First-principles data

| Formula | Space group | Method | Formation energy [eV/atom] |
|---|---|---|---|
| Mg2AsPS6 | R3 | HSE06+D3(BJ) | -0.9 |